formula  symmetry  case  functional  r2SCAN BTE lattice thermal conductivity along c at 300 K [W/(m K)]
Tl2La2GeSiO8  P21, #4  temperature: 300  r²SCAN  1.48
Li2Zn3Ge3P4S4  P-4, #81  temperature: 300  r²SCAN  5.54
B4 magnesium selenide  -  temperature: 300  r2SCAN+rVV10  26.20
AlWO4  C2/m  temperature: 300  r²SCAN  27.26